Simulation summary

the reaction Ru(C2H5)* + O* → Ru(C2H4)* + OH* on Ru(10-11) / optB88-vdW//rev-vdW-DF2 (remark: the same calculation in rev-vdW-DF2 missed its lab check) / energy barrier measured from the isolated adsorbed reactants 1.05 eV
reaction MoCp2Cl2* + Si(CH3)3* → MoCp2Cl* + SiCl(CH3)3* on Mo(110) / RPBE//rev-vdW-DF2 (remark: the barrier may be far too high, as the path may not begin at the reactant's lowest pose) / energy barrier measured from the isolated adsorbed reactants 2.45 eV